PBEsol gives Cu2NiBa (space group R-3m) (remark: without LO-TO splitting) a highest-frequency Γ mode without LO–TO splitting of 244 1/cm.